| crystal | case | method | remark | ΔG‡(25 °C, largest rise from reactants or any earlier minimum) [kJ/mol] | common logarithm of the transition-state theory (TST) rate per bond per second in 1 molar etchant at 25 °C |
|---|---|---|---|---|---|
| Ti–O bond-breaking reaction between HF2⁻ and Ti(OH)3-OSi(OH)3 (titanium silicate in the cluster approximation) under aqueous conditions | 1 M etchant, 3 more waters treated explicitly, bond from the metal to the incoming group forms first | ωB97M-V/C-PCM//B3LYP-D4 | this method missed its lab check; the metal has fewer neighbors than in many solids, so may react far more easily than its film; the metal may hold too few waters; ωB97M-V's barriers on metals are below measured ones; forms with a further bridge, which can be much lower, were left out | 37.3 | 6.3 |